Calculated properties

| formula | symmetry | system | functional | remark | result |
|---|---|---|---|---|---|
| Co(CH2CHCH2)(CO)3_ad → Co(CH2CHCH2)(CO)2_ad + CO_ad on H-precovered CoSi2(111) (Si-term., 8.1 H_ad/nm²) | - | 1.49 nm² surface supercell | rev-vdW-DF2 | this method missed its lab check on clean surfaces' barriers; the layer has a lower arrangement that the search missed; it binds differently on the clean surface | TS energy shift, covered minus clean surface, gas-referenced -0.78 eV |
| Co diffusion in bulk hcp Ru | - | - | PBEsol | the same calculation in r2SCAN missed its lab check | activation energy for migration of the Co–vacancy pair on Ru sites 2.17 eV |
| alpha-cristobalite SiO2 (101) surface carrying 4.9 × 10¹⁴ single silanols/cm² | - | band of the antisymmetric deformation of CH3 bonded to C (2 modes per cell) at the reacting site after the step O-SiMe3* + ZnEt2 → O-ZnEt* + SiMe3Et (earlier: SiMe3(NMe2) binds at O-H and loses NMe2 as HNMe2), 1.6 nm² supercell | r2SCAN+rVV10 | such values missed their lab check in r2SCAN+rVV10; the product may have lower forms | ω_harm (intensity-weighted mean) 1489 cm⁻¹; harmonic frequency with H replaced by D 1074 cm⁻¹ |
| cubic aluminum antimonide | F-43m | Al primary knock-on atom (PKA), 144-atom simulation box at 0 K, one trajectory at recoil energy 18.8 eV, 4 bonded Sb neighbours, knock-on along [-1 -0.72 0.65] at 11° to the direction towards one of them, Sb atom 2.6 Å forward along the recoil axis and 0.5 Å off it | r2SCAN molecular dynamics | - | final N_vac(Al) 1; final N_vac(Sb) 0.00; residual misplaced atom count (interstitial, shifted or anti-site) 1; number of same-species replacements 0.00; final distance of the primary recoil atom from its original lattice site 4.9 Å |
| antiferrodistortive strontium titanium oxide | - | Mo replacing Ti, charge +1, spin 1/2, about C1 symmetry, nucleus: Ti with 6 O at 1.89 to 2.02 Å, 3.92 Å from the atom with the most spin | PBEsol on HSE06 geometries | hardly checked against measurements for such a metal; some of the distortion may be the host's own | ⁴⁷Ti isotropic hyperfine coupling constant 2.88 MHz; A_dip(⁴⁷Ti) (A∥ = A_iso + 2A_dip) 1.04 MHz |
| reaction Ni(CH2CHCH2)(Cp)* → Ni(Cp)* + CH2CHCH2* on Al-terminated Ni2Al3(10-11) | - | - | rev-vdW-DF2 | - | dTS(Ni-C), breaking bond 2.21 Å; ν‡ (magnitude of the imaginary frequency, fixed slab) 54 cm⁻¹; net Bader charge of the adsorbate at the transition state -1.28 e; zero-point energy contribution to the forward activation barrier -0.03 eV |
| dissociation of adsorbed CH3C into CH2C* and H* on Al-terminated NiAl(100) | - | - | harmonic transition-state theory on r2SCAN+rVV10//rev-vdW-DF2 | the same calculation in rev-vdW-DF2 missed its lab check on barriers | 200 °C forward rate constant, log10(k/s⁻¹) -1.1; 300 °C forward rate constant, log10(k/s⁻¹) 1.3; 400 °C forward rate constant, log10(k/s⁻¹) 2.9; log10 kb (s⁻¹ per site, unit coverages) at 300 °C 0.4 |
| diffusion of the Si vacancy along the (211) twin boundary in C11b MoSi2 | - | - | PBEsol | not checked against measurements | E_segr vs the same defect in bulk MoSi2 (<0 = bound) -0.86 eV |
| hexagonal germanium oxide | - | complex formed by N replacing O and Hf replacing Ge, charge +1, spin 1, about C1 symmetry, nucleus: O with 2 Ge at 1.73 to 1.74 Å, 2.7 Å from the atom with the most spin | HSE06 | - | p-orbital spin population in the atom's PAW sphere 0.020 electrons |
| tetragonal lanthanum disilicide | I4_1/amd | random vacancies on the Si sublattice, 6.2 defects per 100 lattice sites, i.e. 9% of the Si sublattice | PBEsol | from only one cell | density 5.10 g/cm3; volume change relative to the perfect crystal with the same number of lattice sites (uncertainty at least 0.5 percentage points) -1.9 % |
| H_i in a-In-Al-O (In:Al = 2:1) | - | average over sites | HSE06 | a learned potential made the glass; not checked against measurements; the RPA puts such levels lower in energy; some of its traps are shallow in r2SCAN, and may ionise in a larger cell | (+1/−1) thermodynamic transition level below the conduction band edge -0.53 eV; depth of the ε(+1/-1) transition level below the CBM, after any downhill hop at each charge -0.53 eV |
| orthorhombic nickel monosilicide | Pnma | pair of substitutional arsenic (replacing silicon) and interstitial hydrogen atoms, MnP prototype, 96-site supercell, pair distance 2.15 Å, 2 common host neighbours, H coordinated by 3 Ni and 1 Si | RPBE on rescaled r2SCAN geometries | not checked against measurements | binding energy (positive for attraction) -0.101 eV |
| Ga2O3 with an amorphous structure | - | Ga atom (with a share of the trapped electrons; neighbours O at 1.80, 1.83, 1.85 and 1.88 Å; nearest metal Ga at 2.90 Å; 2.29 Å from the defect) at an O vacancy (charge 0; the missing O was bonded to 4 Ga; nearest metals Ga at 2.0 Å, Ga at 2.1 Å, Ga at 2.3 Å, Ga at 2.3 Å and Ga at 3.1 Å) | HSE06 on r2SCAN geometries | such values missed their lab check; a learned potential made the glass | ⁷¹Ga C_Q 14.8 MHz; asymmetry ηQ of the quadrupole coupling tensor 0.77 |
| hexagonal tantalum mononitride | P-6m2 | Rh impurity, element-rich limits at μi = μi(pure element) or where a vacancy formation energy reaches zero, other compounds neglected | r2SCAN | not checked against measurements | equilibrium activation energy for diffusion by the interstitial mechanism, relative to its most stable site (Ta-rich limit) 9.81 eV; equilibrium activation energy for diffusion by the interstitial mechanism, relative to its most stable site (N-rich limit) 12.47 eV |
| bare IrO2(110) | - | etch step *OH + *OH → *O + H2O(g) (H2O forming from OH and a neighbouring OH; once the site has reacted with 2 HCl), 1.20 nm² cell | RPBE//r2SCAN+rVV10 | not checked against measurements; its electronic state is in doubt; the initial surface may have a lower form | surface reaction energy before product desorption 1.35 eV |
| α-PdCl2, (110) surface | - | reaction Pd(en)* + 2 Cl* → Pd vacancy + PdCl2(en)(g) (en = ethylenediamine) at a top Pd atom (originally bonded to 4 Cl), surface unit cell of 1.55 nm² | r2SCAN+rVV10 | not checked against measurements | E_des of the etch product 3.66 eV |